Computed values

When HfVO4 (space group Cmmm) (on the lattice of TiVO4) is calculated with GGA-PBE, the electronic density of states near the Fermi level (within about 0.2 eV) is 0.583 states/eV per atom, the spin polarization around the Fermi energy is 99.99 % and the maximum spin magnetic moment on a single atom is 0.971 Bohr magnetons.
We ran WC on Ba2TaIrO6 (space group P4/mmm) (+4.5% biaxial strain in the (001) plane) and found that its electronic density of states near the Fermi level (within about 0.2 eV) is 0.416 states/eV per atom.
We ran LAK on hexagonal TaP (space group #189) and found that its electronic density of states near the Fermi level (within about 0.2 eV) is 0.306 states/eV per atom.
When orthorhombic NiPdGeSi (space group #31) is calculated with revPBE, the electronic density of states near the Fermi level (within about 0.2 eV) is 0.334 states/eV per atom.
When rhombohedral Zn2TeSe (space group #166) is calculated with GGA-PBEsol, the electronic density of states near the Fermi level (within about 0.2 eV) is 0.314 states/eV per atom and the Fermi-surface average of vF is 6.285 10⁵ m/s.
When a two-dimensional crystal of VS2 (ΔL/L0 = +3% along the in-plane direction orthogonal to a shortest lattice vector, other dimensions clamped) is calculated with DFT-LDA, the electronic density of states near the Fermi level (within about 0.2 eV) is 0.638 states/eV per atom, the spin polarization around the Fermi energy is -23.74 % and the maximum spin magnetic moment on a single atom is 0.767 Bohr magnetons.
We ran PW91 on RuIr (space group P4/mmm) and found that its electronic density of states near the Fermi level (within about 0.2 eV) is 0.949 states/eV per atom and its Fermi-surface average of vF is 6.785 10⁵ m/s.
We ran DFT-LDA on cubic KC (space group #216) and found that its electronic density of states near the Fermi level (within about 0.2 eV) is 3.257 states/eV per atom, its Fermi-surface average of vF is 0.957 10⁵ m/s and its energy relative to the I41/acd phase is 2865 meV per atom.
We ran PBE+D3(BJ) on trigonal WZrS3Se (space group #156) (-1.2% (0001) biaxial strain) (remark: doubtful) and found that its electronic density of states near the Fermi level (within about 0.2 eV) is 0.229 states/eV per atom.
When hexagonal Ti2Ga (space group #194) is calculated with PW91, the electronic density of states near the Fermi level (within about 0.2 eV) is 1.230 states/eV per atom.
We ran GGA-PBE on rhombohedral TaCu (space group #166) and found that its electronic density of states near the Fermi level (within about 0.2 eV) is 0.763 states/eV per atom and its Fermi-surface average of vF is 5.228 10⁵ m/s.
We ran PBE+D3(BJ) on hexagonal NaGaS2 (space group #187) (in the InGaS2 lattice) and found that its electronic density of states near the Fermi level (within about 0.2 eV) is 0.641 states/eV per atom.